Calculated properties

hydroxylated α-cristobalite SiO<sub>2</sub>(101) (single silanols, 4.9 OH/nm²), O atom (in C4H10InO3; bonded to 2 O) of the adsorbed product of the step O-InEt2* + O3 → O-InEt(OOOEt)* (earlier: InEt3 binds at O-H and loses Et as C2H6), coverage 0.61 × 10¹⁴ cm⁻² by PBEsol ΔSCF on r2SCAN+rVV10 geometries (remark: not checked against measurements; the product may have lower forms) => O 1s XPS binding-energy shift relative to O bonded to 2 O in O<sub>3</sub> gas -6.90 eV